First-principles data

monoclinic CaLa2In3Te6 in C2/m; r2SCAN+rVV10; unsigned quadrupole coupling constant (QCC) of La: 2.32 MHz; highest nuclear quadrupole resonance frequency of lanthanum: 0.456 MHz
monoclinic NaIr(SO4)2 in C2/m; r²SCAN; unsigned quadrupole coupling constant (QCC) of S: 5.50 MHz; highest nuclear quadrupole resonance frequency of sulfur: 2.77 MHz
orthorhombic Cs2CuMnS4 in Fddd; r2SCAN+rVV10; unsigned quadrupole coupling constant (QCC) of Cu: 2.58 MHz; highest nuclear quadrupole resonance frequency of copper: 1.30 MHz; principal EFG component V_zz at the Mn site: 0.34 ×10²¹ V/m²; electric field gradient asymmetry η at the manganese nucleus: 0.80; unsigned quadrupole coupling constant (QCC) of Mn: 2.74 MHz; highest nuclear quadrupole resonance frequency of manganese: 0.749 MHz
tetragonal Ni9InSb2 in P4/mmm; r²SCAN; unsigned quadrupole coupling constant (QCC) of Sb: 2.24 MHz; highest nuclear quadrupole resonance frequency of antimony: 0.672 MHz